Compound & System & Method & Remark & Energy of the crystal that it was cut from relative to the bulk monoclinic (P21/c) phase [meV per cation] \\
\hline
freestanding (101)-oriented ZrO2 thin film 8 cation layers thick, cut from the ferroelectric orthorhombic Pca2_1 phase & polar axis c, with 1 × (3 O replaced by 2 N) on each face per 37 Å² cell, faces named by its polarization as cut & r2SCAN on r2SCAN+rVV10 geometries & not checked against measurements & 50.0 \\
a free-standing (110) film of 8 cation layers cut from cubic (Fm-3m) HfO2 & bare & HSE06 on r2SCAN+rVV10 geometries & not checked against measurements & 237.2 \\